1. AgPd7P2 (I4/mmm): DFT-r2SCAN unscreened free-carrier plasma energy ħω_p 4.21 eV, minimum unscreened plasma energy over polarizations 4.11 eV, Q_LSP (−ε′/ε″) at 633 nm 0.23, solar absorptance of an opaque sample 39 %, visible light transmittance of a 10 nm film 31 %, width of the hyperbolic frequency range 0.00 eV
2. Rb3CuMg2Cl9 (C2/m): r2SCAN+rVV10 atomic volume 24.1 Å3/atom
3. GaCu4Y2Si3 (P-4m2): DFT-r2SCAN zz component of the Y electric-field-gradient tensor in its principal axis system 4.19 ×10²¹ V/m², η_Q(Y) 0.33, zz component of the Ga electric-field-gradient tensor in its principal axis system -7.30 ×10²¹ V/m², η_Q(Ga) 0.00, absolute value of the nuclear quadrupole coupling constant of gallium 30.2 MHz, highest nuclear quadrupole resonance frequency of gallium 15.1 MHz
4. Ga4Pd2Y3 (C2/m): DFT-r2SCAN PDOS(E_F) of yttrium 4d orbitals per eV per atom of Y 0.71, PDOS(E_F) of palladium 4d orbitals per eV per atom of Pd 0.21, PDOS(E_F) of gallium 4s orbitals per eV per atom of Ga 0.025, PDOS(E_F) of gallium 4p orbitals per eV per atom of Ga 0.37
5. MoBr2Cl2 (C2/m): r2SCAN+U+rVV10 average spin moment per Mo atom including induced moments 2 μ_B
6. Cs2CdPdCl6 (I4/mmm): r2SCAN+rVV10 avg. Bader charge (Cs) 0.88 e, avg. Bader charge (Cd) 1.19 e, avg. Bader charge (Pd) 0.73 e, avg. Bader charge (Cl) -0.61 e
7. ordered Cs0.5Na0.5MgAs (P4mm): r2SCAN+rVV10 calculated direct gap E_g^dir 1.27 eV
8. Cu5Pt6Fe (Immm): DFT-r2SCAN modulus of elasticity in shear 72.7 GPa, tensile modulus 196 GPa, lateral contraction ratio ν 0.35, crystal density 15.8 g/cc, incompressibility K 214 GPa, universal anisotropy index A^U 1.0